First-principles data

Calculations on the homogeneous gas-phase protolytic reaction between InHCl2 and H2 producing InH2Cl and HCl with r2SCAN-D4//ωB97X-D3(BJ) (remark: the same calculation in ωB97M-V missed its lab check on activation energies) yield a 298 K activation enthalpy for the singlet channel measured from the separated-reactant asymptote of 109.3 kJ/mol.
With ωB97M-V//ωB97X-D3(BJ), we obtain for the gas-phase insertion Pt(CH3)3Cp + SiHCl → Pt(SiHClCH3)(CH3)2Cp (remark: this method missed its lab check on activation energies) a 298 K activation enthalpy for the singlet channel measured from the separated-reactant asymptote of 22.6 kJ/mol.
Calculations on the gas-phase oxidative addition of HF to RhCl(CO)2 to form RhHClF(CO)2 with ωB97M-V//ωB97X-D3(BJ) (remark: this method missed its lab check on activation energies) yield a 298 K activation enthalpy for the singlet channel measured from the separated-reactant asymptote of 57.7 kJ/mol.
With PW6B95-D3(BJ)//ωB97X-D3(BJ), we obtain for the homogeneous gas-phase protolytic reaction between Ga(CH3)(OH)2 and H2O producing Ga(OH)3 and CH4 (remark: the same calculation in ωB97M-V missed its lab check on activation energies) a 298 K activation enthalpy for the singlet channel measured from the separated-reactant asymptote of 72.2 kJ/mol.
Calculations on the homogeneous gas-phase protolytic reaction between Sn(CH3)3(OH) and H2O producing Sn(CH3)2(OH)2 and CH4 with CCSD(T)//ωB97X-D3(BJ) (remark: the same calculation in ωB97M-V missed its lab check on activation energies; its basis overbinds saddles with such heavy atoms, so the barrier is probably too low) yield a 298 K activation enthalpy for the singlet channel measured from the separated-reactant asymptote of 127.8 kJ/mol.
Calculations on the homogeneous gas-phase conversion of Ir(acac)(CO)2 and GeH4 into IrH(CO)2 and GeH3OC(CH3)(CHC(CH3)(O)) by exchange of ligands (acac: acetylacetonate) with r2SCAN-D4//ωB97X-D3(BJ) (remark: not checked against measurements; the saddle lies below the separated products) yield a 298 K activation enthalpy for the singlet channel measured from the separated-reactant asymptote of 133.3 kJ/mol.
With ωB97M-V//ωB97X-D3(BJ), we obtain for the gas-phase protolysis Mo(N(CH3)2)4 + (CH3)3CNH2 → Mo((CH3)3CNH)(N(CH3)2)3 + HN(CH3)2 (remark: this method missed its lab check on activation energies; part of the path wasn't followed, so the barrier may be higher) a 298 K activation enthalpy for the singlet channel measured from the separated-reactant asymptote of 71.7 kJ/mol.
Calculations on gas-phase ligand exchange between ScBr3 and SiCl(CH3)3 to form ScBr2Cl and SiBr(CH3)3 with PBE0-D3(BJ)//ωB97X-D3(BJ) (remark: not checked against measurements; the saddle lies below the separated products) yield a 298 K activation enthalpy for the singlet channel measured from the separated-reactant asymptote of -6.3 kJ/mol.
Calculations on gas-phase ligand exchange between MoH(O)2I and SiH4 to form MoH2(O)2 and SiH3I with PBE0-D3(BJ)//ωB97X-D3(BJ) (remark: not checked against measurements; the saddle lies below the separated products) yield a 298 K activation enthalpy for the singlet channel measured from the separated-reactant asymptote of 66.3 kJ/mol.
Calculations on the gas-phase ligand exchange MoH2(EtCp)2 + Zn(C2H5)2 → MoH(C2H5)(EtCp)2 + ZnH(C2H5) with r2SCAN-D4//ωB97X-D3(BJ) (remark: not checked against measurements) yield a 298 K activation enthalpy for the singlet channel measured from the separated-reactant asymptote of 164.0 kJ/mol.
Calculations on the gas-phase abstraction GeCl4 + GeH3 → GeCl3 + GeH3Cl with PBE0-D3(BJ)//ωB97X-D3(BJ) (remark: the same calculation in ωB97M-V missed its lab check on activation energies) yield a ΔH‡(298 K) relative to separated reactants on the doublet surface of 11.5 kJ/mol.
With PBE0-D3(BJ)//ωB97X-D3(BJ), we obtain for the gas-phase ligand exchange PtH2(MeCp)(CH3) + SiH4 → PtH3(MeCp) + SiH3CH3 (remark: not checked against measurements; a far lower saddle may exist) a 298 K activation enthalpy for the singlet channel measured from the separated-reactant asymptote of 173.9 kJ/mol.
With r2SCAN-D4//ωB97X-D3(BJ), we obtain for the gas-phase insertion Si(CH3)3(N(CH3)2) + SiHCl → CH3N(CH3)Si(CH3)2SiHClCH3 (remark: the same calculation in ωB97M-V missed its lab check on activation energies) a 298 K activation enthalpy for the singlet channel measured from the separated-reactant asymptote of 24.1 kJ/mol.
Calculations on the homogeneous gas-phase protolytic reaction between SiBr4 and H2O2 producing SiBr3OOH and HBr with CCSD(T)//ωB97X-D3(BJ) (remark: the same calculation in ωB97M-V missed its lab check on activation energies; its basis overbinds saddles with such heavy atoms, so the barrier is probably too low) yield a 298 K activation enthalpy for the singlet channel measured from the separated-reactant asymptote of 93.8 kJ/mol.
With CCSD(T)//ωB97X-D3(BJ), we obtain for the gas-phase protolysis RhCl(CO)2 + CH3CH2OH → Rh(CH3CH2O)(CO)2 + HCl (remark: the same calculation in ωB97M-V missed its lab check on activation energies; the saddle lies below the separated products; its basis overbinds saddles with such heavy atoms, so the barrier is probably too low) a 298 K activation enthalpy for the singlet channel measured from the separated-reactant asymptote of 26.4 kJ/mol.
Calculations on the homogeneous gas-phase protolytic reaction between ZrCl3F and HF producing ZrCl2F2 and HCl with ωB97M-V//ωB97X-D3(BJ) (remark: this method missed its lab check on activation energies) yield a 298 K activation enthalpy for the singlet channel measured from the separated-reactant asymptote of -6.5 kJ/mol.
With CCSD(T)//ωB97X-D3(BJ), we obtain for the homogeneous gas-phase protolytic reaction between SiH2Cl2 and HBr producing SiH2BrCl and HCl (remark: the same calculation in ωB97M-V missed its lab check on activation energies; its basis overbinds saddles with such heavy atoms, so the barrier is probably too low) a 298 K activation enthalpy for the singlet channel measured from the separated-reactant asymptote of 149.9 kJ/mol.
Calculations on the addition reaction RuOF4 + HBr → Ru(OH)BrF4 in the gas phase with PW6B95-D3(BJ)//ωB97X-D3(BJ) (remark: not checked against measurements; spin-contaminated; a far lower saddle may exist) yield a 298 K activation enthalpy for the singlet channel measured from the separated-reactant asymptote of 124.8 kJ/mol.
Calculations on the homogeneous gas-phase protolytic reaction between GeH4 and CH3CH(CH3)OH producing GeH3OCH(CH3)2 and H2 with r2SCAN-D4//ωB97X-D3(BJ) (remark: the same calculation in ωB97M-V missed its lab check on activation energies) yield a 298 K activation enthalpy for the singlet channel measured from the separated-reactant asymptote of 159.7 kJ/mol.
With ωB97M-V//ωB97X-D3(BJ), we obtain for the gas-phase protolysis RuOF4 + (CH3)3CNH2 → RuO((CH3)3CNH)F3 + HF (remark: this method missed its lab check on activation energies) a 298 K activation enthalpy for the singlet channel measured from the separated-reactant asymptote of -52.4 kJ/mol.
With PBE0-D3(BJ)//ωB97X-D3(BJ), we obtain for the homogeneous gas-phase protolytic reaction between WBr5 and HI producing WBr4I and HBr (remark: the same calculation in ωB97M-V missed its lab check on activation energies; strong spin-orbit coupling is left out) a ΔH‡(298 K) relative to separated reactants on the doublet surface of 0.5 kJ/mol.
Calculations on the bimolecular gas-phase insertion step SiHCl + SiCl4 → SiHCl2SiCl3 with r2SCAN-D4//ωB97X-D3(BJ) (remark: the same calculation in ωB97M-V missed its lab check on activation energies) yield a 298 K activation enthalpy for the singlet channel measured from the separated-reactant asymptote of -2.5 kJ/mol.
Calculations on the homogeneous gas-phase protolytic reaction between SiH(CH3)2(OH) and H2O producing SiH(CH3)(OH)2 and CH4 with ωB97M-V//ωB97X-D3(BJ) (remark: this method missed its lab check on activation energies) yield a 298 K activation enthalpy for the singlet channel measured from the separated-reactant asymptote of 161.4 kJ/mol.
Calculations on the gas-phase abstraction MoH2(EtCp)2 + H → MoH2(cyclo[C(CHCH3)CHCHCHCH])(EtCp) + H2 with PBE0-D3(BJ)//ωB97X-D3(BJ) (remark: the same calculation in ωB97M-V missed its lab check on activation energies) yield a ΔH‡(298 K) relative to separated reactants on the doublet surface of 10.9 kJ/mol.